A sheet of GeAs2Te4 (R-3m) (1 layer) was studied in LDA, where its harmonic mean of the directional hole effective masses equals 0.241 m₀.

LiAgScAlSe4 (I-4) was studied in vdW-DF-cx, where its average volume per atom equals 25.3 Å³ per atom.

A neutral Ge vacancy (VGe) (site 1 of 2) in Al2Ge2O7 (P21/m) (44-site supercell) was studied in r2SCAN (remark: doubtful), where its net μ_spin per cell equals 0.000 Bohr magnetons.

Within vdW-DF2, Y2TiPt3Al4 (P-4m2) is found to have an electronic density of states near the Fermi level (within about 0.4 eV) of 0.701 states/eV per atom.

A neutral Y vacancy (site 1 of 3) in Y5InAl4 (P4/mmm) (40-atom cell, from the pure elements) was studied in PET-OMAD-S (machine-learned potential), where its ΔEf equals 1.81 eV.

Within GAM, the (010) surface of Ag2Au2AsF (Fdd2) (3.6 Å film) is found to have a calculated bandgap of 1.17 eV.

HfTi3Mn2 (P4/mmm) was studied in r2SCAN, where its lattice parameter along the a axis equals 3.016 Å, its c equals 10.06 Å, its crystallographic density Dx equals 7.836 g/cm3, its mean nearest-neighbor separation equals 2.613 Å and its shortest interatomic distance equals 2.511 Å.

Within PBEsol, a neutral C vacancy (VC) (next to 6 Ta) in TaWC (P-3m1) (48-atom supercell, elemental reference states) is found to have a ΔEf of 3.19 eV.

Within HSE06+D3(BJ), a Cl substitutional on S (ClS) (next to 3 Ta) in TaSn2S2Se4 (P3m1) (1/8 substitution) (remark: doubtful: the average over energy may be far from the value at the Fermi level itself, and can even change the other way) is found to have an electronic density of states near the Fermi level (within about 0.4 eV) of 0.162 states/eV per atom.

A neutral Rh vacancy (VRh) (6-fold site) in La3Rh7Au2 (C2/m) (36-atom supercell, elemental reference states) was studied in HSE06 (remark: doubtful: it includes the strain energy of another functional's geometry), where its ΔEf equals 2.52 eV.

Fe substituting for Rh (next to 8 Rh and 4 Ru) in Ru4Rh5 (I4/mmm) (1 in 15) was studied in r2SCAN, where its lattice parameter along the a axis equals 8.048 Å, its c equals 3.782 Å, its avg. dopant–NN distance (12 neighbors) equals 2.700 Å and its relative change in volume per atom equals -0.174 %.

Within HISS, the (100) surface of Tl2MnSnTe4 (I-42m) (4.2 Å film) (remark: not the ground state) is found to have a calculated bandgap of 1.30 eV.